Calculated properties

* VW4Si10 (space group Fmmm), (001) surface, 11.3 Å film: PET-OMat-S (machine-learned potential) surface energy per unit area 2.11 J m⁻²
* monoclinic ordered ZnS0.2Te0.1Se0.7 (space group C2), mid pair: DFT (LDA) (remark: doubtful: it includes the strain energy of another functional's geometry) defect–defect interaction energy (negative if attractive) -0.021 eV
* cubic ordered K0.25Na0.75NbO3 (space group Im-3m): DFT-r2SCAN calculated energy band gap 2.03 eV
* Ti4Cu2Al3Pt (space group Amm2): PET-OMat-S (machine-learned potential) shear modulus (VRH average) 50.98 GPa, Young's modulus (Voigt–Reuss–Hill average) 135.0 GPa, ω_max(Γ) of the simulation cell 334.0 cm^-1, E_mix (ref. Ti2CuAl2 and Ti2CuPt2, both I4mm) -36.13 meV/atom, ν_VRH 0.324, polycrystalline longitudinal elastic wave velocity v_l 5.467 km/s